First-principles data

PBEsol gives the (010) CrFe₂Rh₃ surface [Cmmm] (16.8 Å film) (remark: doubtful) a density of states N(E) averaged over approximately EF ± 0.2 eV of 1.155 states/eV per atom, a spin polarisation near the Fermi level of -21.72 % and a maximum local spin moment of 3.112 Bohr magnetons.
SCAN+rVV10 predicts that YSc₂ZrSb₂ [I4mm] has a density of states N(E) averaged over approximately EF ± 0.2 eV of 0.971 states/eV per atom.